crystal & space group & theory & calculated maximum gap around the Fermi energy [eV] & calculated electronic gap between occupied and empty levels [eV] \\
\hline
CdZn5SeTe5 & Cm & revPBE0 & 2.577 & 2.577 \\